DFT results

According to PBE+D3(BJ), the Bi_Si defect in ordered Ge0.5Si0.5O2 [Cmmm] (sublattice concentration 1/4) has a calculated largest energy gap near the Fermi level of 0.603 eV and a calculated E_gap (HOMO-LUMO) of 0.000 eV. According to DFT-PBE, an AlSrGe(11-20) slab [P-6m2] (8.7 Å thin film) has an average distance from each atom to its closest neighbor of 2.786 Å, a slab thickness between the outermost nuclei of 6.842 Å and a minimum atomic pair distance r_min of 2.475 Å.